Computed values

rev-vdW-DF2 gives the reaction Rh(EtCp)(CO)2* → Rh(CO)2* + (EtCp)* on Rh(111) precovered with 5.7 NH per nm² (1.57 nm² surface supercell) (remark: DFT didn't follow the whole path) a length of the breaking Rh-C bond in the transition state of 2.77 Å, a ν‡ (magnitude of the imaginary frequency, fixed slab) of 80 cm^-1, a transition-state net Bader charge of the adsorbate of -0.43 e and a ΔZPE‡ (forward) of -0.05 eV.

rev-vdW-DF2 predicts that Rh(CH2CHCH2)(CO)2* → Rh(CH2CHCH2)(CO)* + CO* over RhAl(110) terminated by Al and Rh, CH2CHCH2 precoverage 2.0 nm⁻² (1.01 nm² surface supercell) has a length of the breaking Rh-C bond in the transition state of 2.60 Å, a ν‡ (magnitude of the imaginary frequency, fixed slab) of 83 cm^-1, a transition-state net Bader charge of the adsorbate of -0.86 e and a ΔZPE‡ (forward) of -0.01 eV.